Calculated properties

Task: estimate the PBEsol on HSE06 geometries result for N on O's site next to interstitial Li in wurtzite ZnO (P63mc) (charge +1, spin 1/2, about Cs symmetry, nucleus: Zn with 3 O at 1.91 to 2.08 Å, 1 N at 1.96 Å and 1 Li at 2.38 Å, 1.96 Å from the atom with the most spin, mean of 2 alike) (remark: the isotropic part lacks core polarization).
Answer: isotropic part of the zinc-67 hyperfine coupling -18.7 MHz and axial component (A∥ − A_iso)/2 of the ⁶⁷Zn hyperfine tensor -1.97 MHz